Simulation summary

Calculations on the v$_\text{F}$ defect in cesium tetrafluoroborate (CsBF$_{4}$) (space group Pnma) (Wyckoff position 4c at (0.4, 0.25, 0.84)) with r2SCAN with HSE06 band edges yield a charge-state transition level (+1/0) referenced to the VBM of 6.97 eV, a charge-state transition level (+1/0) under the CBM of 3.07 eV, a charge-state transition level (0/-1) referenced to the VBM of 8.93 eV and a charge-state transition level (0/-1) under the CBM of 1.11 eV.
With r2SCAN+rVV10 with HSE06 band edges, we obtain for the v$_\text{La}$ defect in La$_{3}$CuSiSe$_{7}$ (space group P6$_{3}$) (remark: further charges may be stable) a charge-state transition level (+1/-2) referenced to the VBM of 0.44 eV, a charge-state transition level (+1/-2) under the CBM of 1.83 eV, a charge-state transition level (-2/-3) referenced to the VBM of 1.19 eV and a charge-state transition level (-2/-3) under the CBM of 1.09 eV.
Calculations on the N$_\text{Te}$ defect in CdAlSbTe (space group R3m) with r2SCAN+rVV10 with HSE06 band edges yield a charge-state transition level (0/-1) referenced to the VBM of 0.05 eV and a charge-state transition level (0/-1) under the CBM of 1.73 eV.
With HSE06, we obtain for Cl on S's site in SrAu2S2 (space group I41/amd) a charge-state transition level (+1/-1) referenced to the VBM of 1.34 eV and a charge-state transition level (+1/-1) under the CBM of 1.08 eV.
Calculations on the Sr$_\text{Ag}$ defect in wurtz-stannite Ag$_{2}$CdGeS$_{4}$ with r2SCAN with HSE06 band edges (remark: further charges may be stable) yield a charge-state transition level (+1/0) referenced to the VBM of 1.73 eV and a charge-state transition level (+1/0) under the CBM of 0.03 eV.
Calculations on the H$_\text{i}$ defect in LuBiO$_{3}$ (space group C2/c) with DD-RSH-CAM yield a charge-state transition level (+1/-1) referenced to the VBM of 4.06 eV and a charge-state transition level (+1/-1) under the CBM of 0.84 eV.
Calculations on the Mg$_\text{Al}$ defect in Ag$_{2}$Al$_{2}$TeSe$_{3}$ (space group C2) with r2SCAN+rVV10 with HSE06 band edges yield a charge-state transition level (0/-1) referenced to the VBM of 0.14 eV and a charge-state transition level (0/-1) under the CBM of 2.05 eV.
Calculations on the C$_\text{Sb}$ defect in wurtzite aluminum antimonide with HSE06 yield a charge-state transition level (0/-1) referenced to the VBM of 0.05 eV and a charge-state transition level (0/-1) under the CBM of 1.59 eV.
Calculations on the Li$_\text{Sr}$ defect in α-strontium metasilicate (8f site, fractional coordinates 0.09, 0.24, 0.5) with HSE06 (remark: further charges may be stable) yield a charge-state transition level (0/-1) referenced to the VBM of 0.90 eV and a charge-state transition level (0/-1) under the CBM of 5.52 eV.
With r2SCAN with HSE06 band edges, we obtain for the Si$_\text{B}$ defect in Sr$_{2}$CaBN$_{3}$ (space group P4/mmm) (remark: further charges may be stable) a charge-state transition level (0/-1) referenced to the VBM of 0.48 eV, a charge-state transition level (0/-1) under the CBM of 1.22 eV, a charge-state transition level (-1/-2) referenced to the VBM of 1.61 eV and a charge-state transition level (-1/-2) under the CBM of 0.09 eV.
With r2SCAN with HSE06 band edges, we obtain for the v$_\text{S}$ defect in Cu$_{3}$P$_{4}$S$_{3}$Br$_{3}$ (space group Pnma) (Wyckoff position 4c at (0.44, 0.25, 0.38)) a charge-state transition level (0/-1) referenced to the VBM of 1.97 eV, a charge-state transition level (0/-1) under the CBM of 0.74 eV, a charge-state transition level (-1/-2) referenced to the VBM of 2.51 eV and a charge-state transition level (-1/-2) under the CBM of 0.20 eV.
Calculations on the v$_\text{Zn}$ defect in AgZnGaS$_{3}$ (space group Cm) with HSE06 (remark: further charges may be stable) yield a charge-state transition level (-1/-2) referenced to the VBM of 0.70 eV and a charge-state transition level (-1/-2) under the CBM of 1.23 eV.
Calculations on the Sn$_\text{Li}$ defect in wurtz-stannite Li$_{2}$CdSnS$_{4}$ with r2SCAN with HSE06 band edges yield a charge-state transition level (+3/+2) referenced to the VBM of 0.98 eV, a charge-state transition level (+3/+2) under the CBM of 2.08 eV, a charge-state transition level (+2/+1) referenced to the VBM of 1.08 eV, a charge-state transition level (+2/+1) under the CBM of 1.99 eV, a charge-state transition level (+1/-1) referenced to the VBM of 2.62 eV and a charge-state transition level (+1/-1) under the CBM of 0.45 eV.
Calculations on the v$_\text{Al}$-F$_\text{O}$ complex in α-alumina with HSE06 (remark: F_O–v_Al(+3) can rearrange into a lower defect; the host may rearrange around F_O–v_Al(+3); the host may rearrange around F_O–v_Al(+2)) yield a charge-state transition level (+3/+2) referenced to the VBM of 0.21 eV and a charge-state transition level (+3/+2) under the CBM of 7.89 eV.
Calculations on the Mg$_\text{Hf}$ defect in ordered Hf$_{0.5}$Zr$_{0.5}$O$_{2}$ (space group Pc) (compositionally ordered alloy) with PBE0 (remark: the host may rearrange around Mg_Hf(0)) yield a charge-state transition level (0/-1) referenced to the VBM of 1.39 eV.
With HSE06, we obtain for the v$_\text{Sn}$ defect in Ag$_{3}$Sn$_{2}$Ge$_{3}$P$_{6}$ (space group I-43m) (remark: further charges may be stable) a charge-state transition level (0/-1) referenced to the VBM of 0.02 eV, a charge-state transition level (0/-1) under the CBM of 0.48 eV, a charge-state transition level (-1/-2) referenced to the VBM of 0.09 eV and a charge-state transition level (-1/-2) under the CBM of 0.41 eV.